| compound | symmetry | case | method | remark | result |
|---|---|---|---|---|---|
| Co7Pd4Ni3 | P3m1 | point defect Pt_Pd (site 4 of 4), 25% Pt doping | PBEsol | - | N(E) within ~0.4 eV of E_F 1.149 states/eV per atom; spin polarization around the Fermi energy -56.28 %; M_tot per cell 14.98 μ_B; largest on-site spin moment 1.848 μ_B |
| hexagonal Cr2N | - | - | HSE06 | - | N(E) within ~0.4 eV of E_F 0.621 states/eV per atom |
| MgZr3Pd12 | P4/mmm | neutral point defect V_Pd (site 1 of 5), calculated in a cell of 32 atoms | r2SCAN | - | N(E) within ~0.4 eV of E_F 0.273 states/eV per atom |
| MgIn2P2 | P63/mmc | - | r2SCAN | - | N(E) within ~0.4 eV of E_F 0.043 states/eV per atom |
| Sr2TiPd3As4 | P-4m2 | neutral point defect Sr_Ti, calculated in a cell of 40 atoms | PBEsol | - | N(E) within ~0.4 eV of E_F 0.358 states/eV per atom |
| Nb3Si2 | P4/mbm | Ge substituting for Si, 1 in 12 | HSE12 | - | N(E) within ~0.4 eV of E_F 0.398 states/eV per atom |
| Sc3As2Te | P63/mmc | point defect Br_Te, substitution level 1/8 | r2SCAN | - | N(E) within ~0.4 eV of E_F 0.319 states/eV per atom |
| CoPtNi2 | P4/mmm | Fe substituting for Ni, 25% Fe | HSE06 | doubtful: the cell isn't fully relaxed | N(E) within ~0.4 eV of E_F 0.275 states/eV per atom; spin polarization around the Fermi energy -39.26 %; M_tot per cell 10.93 μ_B; largest on-site spin moment 3.511 μ_B |
| CaRh2GaSi | I4mm | point defect Al_Ga, substitution level 1/5 | BEEF-vdW | - | N(E) within ~0.4 eV of E_F 0.416 states/eV per atom |
| Mg2MnNi3 | P63/mmc | neutral Mn-on-Ni antisite, 36-atom cell | LDA | - | N(E) within ~0.4 eV of E_F 0.686 states/eV per atom; spin polarization around the Fermi energy 4.60 %; M_tot per cell 25.91 μ_B; largest on-site spin moment 3.352 μ_B |
| Nb3N2 | R-3c | - | HSE06 | - | N(E) within ~0.4 eV of E_F 0.357 states/eV per atom |
| TaAu4 | I4/m | - | LDA (VWN) | - | N(E) within ~0.4 eV of E_F 0.664 states/eV per atom |